Crystal, System, Method, Remark, Result
gaseous ZrPh(OMe)3, name: trimethoxo(phenyl)zirconium, B2GP-PLYP-D3(BJ)//ωB97X-D3(BJ), not checked against measurements; the ion is at best metastable, adiabatic electron affinity EA_ad -0.24 eV; vertical detachment energy of the anion 0.71 eV
monoclinic HfO2, "complex of Cu at an interstitial site and Lu on the Hf site, charge -1, spin 1/2, about C1 symmetry, nucleus: Hf with 7 O at 2.07 to 2.28 Å and 1 Cu at 2.69 Å, 2.69 Å from the atom with the most spin", hybrid DFT (HSE06), this charge is never the stable one, atomic spin population (Voronoi partitioning) 0.100 electrons; PAW-sphere s spin population of the atom 0.001 electrons; PAW-sphere p spin population of the atom 0.002 electrons; d-projected spin magnetization within the atom's PAW sphere 0.086 electrons
MoO2I2* → MoOI2* + O* on Mo(110) precovered with 7.1 CH3/nm², lateral cell area: 1.12 nm², harmonic transition-state theory on RPBE//rev-vdW-DF2, "the saddle has no imaginary mode on a rigid slab; may be too fast, as any rise to the separated fragments isn't counted", "log10(kf/s⁻¹) at 200 °C 6.4; log10(kf/s⁻¹) at 300 °C 7.5; log10(kf/s⁻¹) at 400 °C 8.3; log10 of the reactive sticking probability at 300 °C, assuming no blocking by the layer -7.7"
antiferrodistortive SrTiO3, "Tc on the Ti site, charge +2, spin 1/2, about C1 symmetry, nucleus: O with 1 Tc at 1.88 Å, 1 Ti at 2.10 Å and 2 Sr at 2.75 to 2.76 Å, 1.88 Å from the atom with the most spin", r2SCAN on HSE06 geometries, "some of the distortion may be the host's own; the sign means little, as η is near 1", e²qQ/h for ¹⁷O -2.52 MHz